Task: estimate the PET-MAD-S 1.6 (machine-learned potential) result for SnSi5C6 (space group P31m) (remark: without LO-TO splitting).
Answer: maximum zone-center phonon frequency (no LO-TO splitting) 855 1/cm